hexagonal aluminum nitride (P6$_3$/mmc, #194) was studied in N12, where its theoretical bandgap energy equals 5.02 eV. Experiment gives AlN (adamantine, P63mc) a band gap of 6.2 eV (300 K).

chalcopyrite copper gallium sulfide (I-42d, #122) was studied in DFT-PBEsol, where its highest Gamma-point phonon wavenumber of the calculated cell equals 356.4 cm^-1.

rhombohedral Zn$_3$CdS$_3$Se (R3m, #160) was studied in TASK, where its theoretical minimum direct band gap equals 2.813 eV.

cubic AgNiTi$_2$ (Fm-3m, #225) was studied in DFT-PBEsol (remark: without LO-TO splitting), where its highest-frequency Γ mode without LO–TO splitting equals 228 cm^-1.

Within SevenNet-0 (machine-learned potential), tetragonal Nb$_4$TiTaSi$_4$ (P4/m, #83) (remark: without LO-TO splitting) is found to have a highest-frequency Γ mode without LO–TO splitting of 395 cm^-1.

Within PET-OMat-S (machine-learned potential), tetragonal GaZn$_2$Ti$_3$ (P4/mmm, #123) is found to have an elastic modulus C$_{44}$ of 94.31 GPa and a Voigt-Reuss-Hill Poisson ratio ν$_{VRH}$ of 0.316.

Within DFT-PBEsol, orthorhombic Li2RbPSe2S2 (#42) is found to have an atomic volume of 23.4 Å3/atom.

Within DFT-HSE06, tetragonal Zn$_2$RhScLa$_2$ (I4/mmm, #139) is found to have a density of states within about 0.4 eV of the Fermi energy of 0.703 states/eV per atom and a highest Gamma-point phonon wavenumber of the calculated cell of 185.3 cm^-1.

Mo2WSe6 (Cm) (at 0.5 GPa) was studied in HSE06+D3, where its theoretical minimum direct band gap equals 1.682 eV.

rhombohedral PbLi$_2$GeCl$_6$ (R3, #146) was studied in WC (remark: doubtful: it includes the strain energy of another functional's geometry), where its formation energy per atom equals -1.32 eV atom⁻¹.

rhombohedral Zr$_2$CO (R-3m, #166) (-1% uniaxial strain along [0001]) was studied in DFT-PBEsol, where its product of resistivity and electron mean free path in the ab plane equals 8.959 10⁻¹⁶ Ω m², its c-axis resistivity–mean free path product equals 21.62 10⁻¹⁶ Ω m², its strain energy equals 0.929 meV atom⁻¹ and its uniaxial stress (tension positive) equals -2.414 GPa.

Zn2BiS (R-3m) was studied in AM05, where its formation energy per atom equals -0.12 eV atom⁻¹.